Calculated properties

Crystal & Symmetry & Case & Method & Displacement of S from the ideal lattice site [angstrom] \\
\hline
Ru & P6$_3$/mmc & interstitial-substitutional O-S pair (S on the Ru site), 96-atom host supercell, defects separated by 3.34 Å, no host atom adjacent to both, 4 ruthenium atoms next to the oxygen & r2SCAN meta-GGA & 0.51 \\